At the hybrid DFT (HSE06) level, a neutral tantalum monovacancy in Ti2TaRu4Al [R3m] (supercell size: 32 atoms, reference: pure elements) (remark: doubtful: it includes the strain energy of another functional's geometry) shows a formation energy E_f of 6.11 eV.
At the hybrid DFT (HSE06) level, a neutral lanthanum monovacancy in ordered LaNi2Ge0.5Si1.5 [P-4m2] (supercell size: 30 atoms, reference: pure elements) (remark: doubtful: it includes the strain energy of another functional's geometry) shows a formation energy E_f of 4.94 eV.
At the r²SCAN+SOC level, a neutral palladium monovacancy (13-fold site) in Y2Pd6B [P4/mmm] (supercell size: 36 atoms, reference: pure elements) (remark: doubtful: it includes the strain energy of another functional's geometry) shows a formation energy E_f of 1.97 eV.
According to DFT (LDA), a neutral thallium monovacancy in Rb4TlF5 [I4] (supercell size: 40 atoms, reference: pure elements) (remark: doubtful: it includes the strain energy of another functional's geometry) has a formation energy E_f of 1.94 eV.
According to r²SCAN+SOC, a neutral sulfur monovacancy (site 5 of 6) in Zn7S6Se [Cm] (supercell size: 28 atoms, reference: pure elements) (remark: doubtful: it includes the strain energy of another functional's geometry) has a formation energy E_f of 4.11 eV.
According to PET-OMAD-S (machine-learned potential), a neutral iridium monovacancy (site 2 of 2) in Ir3CuAl4 [P4/mmm] (supercell size: 32 atoms, reference: pure elements) has a formation energy E_f of 1.60 eV.
At the DFT (r2SCAN) level, a neutral aluminum antisite on the europium site in EuAl2Ge2 [P-3m1] (supercell size: 30 atoms, reference: pure elements) (remark: doubtful: it includes the strain energy of another functional's geometry) shows a formation energy E_f of 3.67 eV.
According to DFT (r2SCAN), a neutral phosphorus monovacancy (next to 3 Al and 1 In) in ordered In1.5Al0.5NP [P3m1] (supercell size: 32 atoms, reference: pure elements) has a formation energy E_f of 3.70 eV.
According to PET-OMAD-S (machine-learned potential), the neutral carbon interstitial in Ba4Ag3Cu [Pmm2] (supercell size: 32 atoms, reference: pure elements) has a formation energy E_f of 1.93 eV.
At the DFT (PBEsol) level, a neutral phosphorus monovacancy in Ga5NP2As2 [Imm2] (supercell size: 30 atoms, reference: pure elements) shows a formation energy E_f of 2.84 eV.
At the DFT (PBEsol) level, a neutral oxygen monovacancy (site 2 of 4) in Hf2TiSiO8 [Cmm2] (supercell size: 24 atoms, reference: pure elements) shows a formation energy E_f of 6.04 eV.
At the hybrid DFT (HSE06) level, a neutral native gallium interstitial in Y3Ru3Ga8 [C2/m] (supercell size: 28 atoms, reference: pure elements) (remark: doubtful: it includes the strain energy of another functional's geometry) shows a formation energy E_f of 1.49 eV.
At the DFT (PBEsol) level, a neutral oxygen monovacancy (site 3 of 5) in MgHf2O5 [Cmc2_1] (supercell size: 32 atoms, reference: pure elements) shows a formation energy E_f of 6.52 eV.
According to r²SCAN+rVV10, a neutral iodine monovacancy (next to 1 Zr) in CuZrI6 [C2] (supercell size: 32 atoms, reference: pure elements) (remark: doubtful: it includes the strain energy of another functional's geometry) has a formation energy E_f of 0.98 eV.
According to LAK, a neutral niobium antisite on the scandium site in ScNbPd6 [P4/mmm] (supercell size: 32 atoms, reference: pure elements) (remark: doubtful: it includes the strain energy of another functional's geometry) has a formation energy E_f of 2.84 eV.
At the DFT (r2SCAN) level, a neutral lead monovacancy in Pb2SnSe2Te [P-3m1] (supercell size: 24 atoms, reference: pure elements) shows a formation energy E_f of 1.37 eV.
At the DFT (PBEsol) level, a neutral Fe vacancy (site 2 of 2) in FeNi2 [P-62m] (27-atom cell, Fe-rich) shows a formation energy E_f of 1.15 eV.
According to DFT (LDA), a neutral copper antisite on the phosphorus site in NpCuPO [P4/nmm] (supercell size: 32 atoms, reference: pure elements) has a formation energy E_f of 2.66 eV.
According to hybrid DFT (HSE06), a neutral silver antisite on the aluminum site in Ag2AlTe3 [Cc] (supercell size: 36 atoms, reference: pure elements) (remark: doubtful: it includes the strain energy of another functional's geometry) has a formation energy E_f of 2.34 eV.
According to SCAN+rVV10, a neutral Zr-on-Al antisite (site 2 of 2) in Hf12ZrAl3 [P4/mmm] (32-atom cell, from the pure elements) (remark: doubtful: it includes the strain energy of another functional's geometry) has a formation energy E_f of 1.54 eV.
According to hybrid DFT (HSE06), a neutral arsenic monovacancy (site 2 of 3) in Ga7P2As5 [I-4m2] (supercell size: 28 atoms, reference: pure elements) (remark: doubtful: it includes the strain energy of another functional's geometry) has a formation energy E_f of 3.34 eV.
At the BEEF-vdW level, a neutral arsenic monovacancy in Mo2AsS2 [P-1] (supercell size: 30 atoms, reference: pure elements) (remark: doubtful: it includes the strain energy of another functional's geometry) shows a formation energy E_f of 1.64 eV.
According to r²SCAN+D3(BJ), a neutral mercury monovacancy (next to 1 Se and 3 Te) in Cd2Hg4Se3Te3 [Cm] (supercell size: 36 atoms, reference: pure elements) (remark: doubtful: it includes the strain energy of another functional's geometry) has a formation energy E_f of 1.92 eV.
At the DFT (PBEsol) level, a neutral phosphorus monovacancy in ordered GaP0.25As0.75 [P-4m2] (supercell size: 32 atoms, reference: pure elements) shows a formation energy E_f of 3.08 eV.
At the r²SCAN-L level, a neutral cadmium monovacancy in ordered Mg0.25Cd0.125Zn0.625O [P3m1] (supercell size: 64 atoms, reference: pure elements) (remark: doubtful: it includes the strain energy of another functional's geometry) shows a formation energy E_f of 3.81 eV.
According to DFT (r2SCAN), a neutral molybdenum antisite on the vanadium site in V2MoFe [P4/mmm] (supercell size: 32 atoms, reference: pure elements) has a formation energy E_f of 0.81 eV.
At the PET-OMat-S (machine-learned potential) level, a neutral hafnium antisite on the scandium site in Ba3Sc2HfO9 [P-3m1] (supercell size: 30 atoms, reference: pure elements) shows a formation energy E_f of -2.93 eV.
According to TM, a neutral carbon antisite on the germanium site in Sn2Si4C5Ge [P2] (supercell size: 48 atoms, reference: pure elements) (remark: doubtful: it includes the strain energy of another functional's geometry) has a formation energy E_f of -1.55 eV.
According to hybrid DFT (HSE06), a neutral Rh vacancy (site 2 of 3) in Sr2Rh4BiSb3 [C222] (30-atom cell, from the pure elements) (remark: doubtful: it includes the strain energy of another functional's geometry) has a formation energy E_f of 1.04 eV.
According to vdW-DF2, a neutral chlorine monovacancy in PbFCl-type calcium hydride chloride (supercell size: 48 atoms, reference: pure elements) (remark: doubtful: it includes the strain energy of another functional's geometry) has a formation energy E_f of 4.61 eV.
According to WC, a neutral gallium monovacancy (site 2 of 8) in ordered GaP0.875As0.125 [P3m1] (supercell size: 48 atoms, reference: pure elements) (remark: doubtful: it includes the strain energy of another functional's geometry) has a formation energy E_f of 4.16 eV.
According to PET-OMat-S+D3(BJ) (machine-learned potential), a neutral K vacancy (10-fold site) in K2As3 [Fmmm] (30-atom cell, K-rich) has a formation energy E_f of 1.93 eV.